DFT results

B3LYP gives In2SeS [P-6m2] (+1% biaxial strain in the (0001) plane) a theoretical minimum direct energy gap of 1.408 eV.